Simulation summary

## amorphous InGaZnO4 of low density (5.53 g/cm³), Zn atom (bonded to 4 O; 3.72 Å from the defect) at interstitial H (charge -1; as H on metal; nearest metals Zn at 1.6 Å, Zn at 1.7 Å, In at 2.3 Å, Ga at 3.3 Å and Zn at 3.5 Å)
HSE06 on r2SCAN geometries results
remark: such values missed their lab check; a learned potential made the glass; usually not the lowest form at this charge
quadrupole coupling C_Q of ⁶⁷Zn: 29.6 MHz